Simulation summary

amorphous InGaZnO4 cooled from the melt at 3 K/ps, metal with a share of the trapped electrons at an O vacancy holding one H (charge -1; with two electrons trapped on metals)
functional: HSE06 on r2SCAN geometries
remark: such values missed their lab check; a learned potential made the glass; some sites may ionize in a larger cell; some sites include a lasting rearrangement of the glass; most sites are probably less stable than at charge +1
gallium-71 quadrupolar coupling magnitude C_Q averaged across 24 sites where the atom is gallium: 24.2 MHz
minimum absolute ⁷¹Ga quadrupolar coupling constant C_Q among 24 sites where that atom is Ga: 8.9 MHz
highest gallium-71 quadrupolar coupling magnitude C_Q across 24 sites where the atom is gallium: 53.0 MHz
1σ spread in the absolute ⁷¹Ga quadrupole coupling constant C_Q across 24 sites where the atom is Ga: 10.1 MHz

tetragonal (P42/nmc) Hf0.75Zr0.25O2 doped with 3.12 at.% Ti (cation basis), stress-free, one quasi-random Hf23Zr8TiO64 cell
functional: HSE06 on r2SCAN+rVV10 geometries
remark: the same calculation in r2SCAN+rVV10 missed its lab check
energy relative to the polar o-phase (Pca2_1): 55.6 meV per formula unit

amorphous phase of In-Ga-Zn-O with 2:1:2 cation stoichiometry, Zn atom (bonded to 4 O at 1.88 to 2.01 Å), defect-free, quenched sample 6
functional: HSE06 on r2SCAN geometries
remark: such values missed their lab check; a learned potential made the glass
⁶⁷Zn NQCC (C_Q): -18.6 MHz

gas-phase formation of Mo(CH2CHCH2)3Cl and CH3CHCH2 from Mo(CH2CHCH2)4 and HCl by protonolysis
functional: PBE0-D3(BJ)//ωB97X-D3(BJ)
remark: the same calculation in ωB97M-V missed its lab check on activation energies
H(TS) − ΣH(isolated starting reactants) at 298 K for step 1 of 2 on the singlet path: 72.1 kJ mol⁻¹

sixfold-coordinated site on the α-AlF3 (01-12) surface, reaction Al(Me2amd)* + F* + H(Me2amd)(g) → Al(Me2amd)2* + HF(g) (Me2amd = N,N'-dimethylacetamidinate) at a top Al atom (originally bonded to 6 F), 1.92 nm² cell
functional: RPBE//r2SCAN+rVV10
remark: not checked against measurements; a state may be metastable
ΔE_uptake of the ligand: 3.02 eV

amorphous In-Ga-O with In:Ga = 3:1, O atom (neighbours Ga at 1.83 Å (which has 5 O), Ga at 1.99 Å (6 O), In at 2.14 Å (5 O), In at 2.36 Å (5 O); 2.85 Å from the defect) at an O vacancy (charge 0; the missing O was bonded to 4 In; nearest metals In at 1.7 Å, In at 2.3 Å, In at 2.6 Å, In at 2.7 Å and Ga at 2.9 Å), 1 eV broadening, energy scale calibrated to ZnO's measured peak
functional: LAK with a full core hole on r2SCAN geometries
remark: not checked against measurements; a learned potential made the glass; it may ionize in a larger cell
O K-edge absorption cross section at the 1st of 3 peaks: 1.01 Mb
maximum cross-section σ_max of O K-edge absorption peak 2 of 3: 0.88 Mb
absolute height of the 3rd of 3 oxygen K-edge absorption peaks: 0.60 Mb

amorphous Ga2O3, Ga atom (neighbours O at 1.87, 2.00, 2.05 and 2.06 Å; H at 1.52 Å; nearest metal Ga at 3.03 Å; 1.52 Å from the defect) at an O vacancy with one H 2.5 Å away (charge -1; as H on metal; the missing O was bonded to 3 Ga; the metals nearest to the vacant site are Ga at 1.1 Å, Ga at 1.6 Å, Ga at 2.5 Å, Ga at 3.1 Å and Ga at 3.4 Å)
functional: HSE06 ΔSCF on r2SCAN geometries
remark: not checked against measurements; a learned potential made the glass; metals trap two of the electrons; without the cell's charged background, about 0.2 eV higher per unit of positive charge
Ga 2p core-level shift (CLS) from the mean Ga binding energy in the pristine film: -0.57 eV

Zn2SnO4 in P4122, interstitial Ag, with the pure elements as reservoirs
functional: HSE06 hybrid DFT
remark: a lower state may be missing; not checked against measurements
defect formation energy with EF halfway between the VBM and CBM: 2.72 eV
ground-state defect charge for EF − EV = Eg/2: 1 e
formation energy in the +2 charge state with the Fermi level at the valence band maximum: 0.19 eV
formation energy in the +1 charge state with the Fermi level at the valence band maximum: 1.06 eV

HfB2 in P6/mmm, Sn migration by the vacancy mechanism, on Hf's site, paired with a vacancy of Hf, rich limits set by the pure elements or spontaneous vacancies, ignoring other compounds
functional: RPBE on r2SCAN geometries
remark: the same calculation in r2SCAN missed its lab check; may not be converged with the cell's size; an upper bound; diffusion in real samples may be far faster
activation energy of diffusion with equilibrium vacancies, Hf-rich: 9.17 eV
activation energy of diffusion with equilibrium vacancies, B-rich: 6.24 eV

cubic Sc2O3, F incorporated on the O sublattice complexed with Mg incorporated on the Sc sublattice (F_O–Mg_Sc), charge 0, on the Sc site with 6 O at 2.12 Å, atom: Sc with 5 O at 2.05 to 2.15 Å and 1 F at 2.17 Å, 2.2 Å from the defect
functional: r2SCAN meta-GGA
ground-state Bader charge of Sc: 2.07 e
Sc Bader charge variation ΔQ with respect to the perfect lattice: 0.00 e

HfSiO4 in the amorphous state, reaction Si-O + CH3OH → Si-OCH3 + H-O of one molecule with one Si-O bond, at one 1.6 Å bond picked for a low transition state, with the attacked Si bonded to 4 O, and the leaving O to 2 Si at an angle of 130° to the bond
functional: r2SCAN+rVV10
remark: a learned potential made the glass; the molecule splits at another bond first; the attacked bond doesn't fully break
ZPE correction to ΔE_rxn (relative to the separated gas molecule and glass): 0.11 eV

Sn_6 on bare Ge(100)-p(2×2) with tilted (buckled) dimers, lowest form found, unreacted with the surface
functional: DFT (PBEsol)
remark: the same calculation in r2SCAN+rVV10 missed its lab check; a larger cell may hold a lower, longer shape; rests on an intact structure that is metastable against reacting with the surface; the program warned about an electronic state; the flat form isn't level
per-atom atomization energy of the supported cluster, to free atoms and the bare surface: 3.66 eV

amorphous HfO2 with 6.7 F per nm², surface Hf atom (bonded to 3 O and 3 F, and to O of the adsorbate; 2.7 Å below the adsorbate-free surface's top heavy atom) beside intact adsorbed iPrOH, coverage 0.84 per nm²
functional: HSE06 ΔSCF on r2SCAN+rVV10 geometries
remark: its lab check passed, but had no case like this; one small patch, and a learned potential made the glass; the surface is metastable, as it has a lower form; its calibration, in a metal, may not carry over; a bond of the surface opens; less sure for a transition metal in a compound
EB(Hf 4f7/2) (adsorbate-free surface E_vac = 0, calibrated to one experimental line): 22.56 eV

the reactant complex of the gas-phase reaction Si(CH3)3(OCH3) + SiCl(OSiH3)3 → SiCl(CH3)3 + Si(OCH3)(OSiH3)3, singlet; second reactant: a molecular model of a chloride; surface modeled: silica
functional: ωB97X-D3(BJ)
Si–O distance (bond broken in the reaction): 1.67 Å
Mayer bond index of the Si-O bond that the reaction cleaves: 1.00
Si–Cl distance (bond broken in the reaction): 2.05 Å
Mayer bond index of the Si-Cl bond that the reaction cleaves: 1.11
separation of the silicon and chlorine atoms between which the reaction forms a bond: 4.57 Å
Mayer bond index of the Si-Cl bond that the reaction creates: 0.00

adsorbate-free Al(111), band of the antisymmetric N-C stretch of CH3 bonded to N (mixed with the rock of CH3 bonded to N; the higher in wavenumber of 2 such; 4 modes per cell) at the reacting site after the step Hf(NMe2)4 → Hf(NMe2)3* + NMe2*, 1.1 nm² cell
functional: r2SCAN+rVV10
remark: not checked against measurements; the product may have lower forms
surface-normal component of the infrared intensity per cell: 2.3 km/mol

vacancy-compensated Y-doped Pca2₁ HfO2, Y on 6.25% of cation sites and vacancies on 1.56% of O sites, (001) film at -3% biaxial strain, one quasi-random Hf30Y2O63 cell, uniform polarization reversal with oxygen crossing the cation planes, through Pbcm
functional: DFT-LDA
remark: not checked against measurements
polarization reversal barrier: 124.0 meV per formula unit
ΔE between final and initial polarization states, E_final − E_initial, with dopants kept on their original sites: 2.1 meV per formula unit
half the switched polarization along c: 67.5 μC/cm²

N vacancy near the SiO2/GaN interface, polar faces of GaN, 0.7 Å into the GaN from interface 2, the N face, (000-1), of GaN against SiO2, at a site bonded to 3 Ga + 1 Si
functional: HSE06 hybrid DFT
remark: one site in one model; one charge is only metastable; the defect moves or rebonds away from this site; this method missed its lab check
Et − Ev (+1/-1), a-SiO2: 4.67 eV
conduction band minimum of amorphous SiO2 minus the (+1/-1) charge transition level: 2.80 eV

amorphous phase of In-Ga-Zn-O with 3:2:1 cation stoichiometry, Ga atom (bonded to 4 O; to 5 O without the defect; 3.85 Å from the defect) at interstitial H (charge -1; as H on metal; nearest metals Ga at 1.6 Å, In at 2.3 Å, Zn at 2.7 Å, In at 2.8 Å and In at 3.3 Å)
functional: LAK on r2SCAN geometries
remark: such values missed their lab check; a learned potential made the glass; usually not the lowest form at this charge
⁷¹Ga quadrupole coupling C_Q (eQV_zz/h): 15.9 MHz

reaction Si2H6* → 2 SiH3* on Co/Si-terminated CoSi(100) precovered with 1.9 (EtCp) per nm², 1.56 nm² cell
functional: rev-vdW-DF2
remark: this method missed its lab check on clean surfaces' barriers; the barrier may be too high, as the path starts above the reactants' lowest state; a lower path, on which other bonds change too, may exist; the clean surface's value is doubtful; the clean surface's cell may differ in width
ΔΔE_TS (covered − clean, each vs. gas phase): 0.64 eV

HBr adsorbed on GaN(10-10) with one OH on each top Ga and one H on each top N, coverage 1.01 per nm², intact
functional: HSE06-D3//r2SCAN+rVV10
remark: not checked against measurements; at best metastable, as a reacted form is lower in r2SCAN+rVV10
E_ads (negative for stable adsorption): -0.33 eV

bare θ-TaN(0001), ending in Ta, O atom (in C6MoO6; bonded to C; one of 2 alike) of reacted Mo(CO)6 (split into C5MoO5 (on Ta) and CO (on Ta)), coverage 1.12 per nm²
functional: r2SCAN on r2SCAN+rVV10 geometries
remark: the surface is metastable, as it has a lower form; other products may be lower; a charge-transfer final state, so the main line may lie higher
Bader charge of O with the core hole (hole charge included): -0.72 e
adsorbate Bader electron gain in the core-hole state (overstates charge transfer): 0.91

heavily F-doped In2O3 (Ia-3) with 1.04% substitution on the O sublattice (4.8×10²⁰ cm⁻³), periodic array of neutral dopants, at the undoped r2SCAN lattice, no spin-orbit coupling
functional: r2SCAN meta-GGA
remark: not checked against measurements
computed Eg (undoped host): 1.647 eV

AlH3(N(CH3)3) adsorbed on Al-terminated θ-CuAl2(001) precovered with 2.2 Me-amd per nm², 1.83 nm² cell, Me-amd: N,N'-dimethylacetamidinate
functional: rev-vdW-DF2
remark: this method missed its lab check on clean surfaces; the layer has a lower arrangement that the search missed
adsorption energy (negative values indicate binding): -1.15 eV

Ru in P63/mmc, #194, (0001) cleavage with Hf replacing Ru atoms at the fracture plane, 3.95 Hf per nm² or 1 per 4 primitive cells of the plane, neutral cell, cut between atomic planes 2.13 Å apart
functional: r2SCAN+rVV10 on r2SCAN geometries
remark: not checked against measurements
relaxed cleavage energy (sum over both faces): 6.08 J m⁻²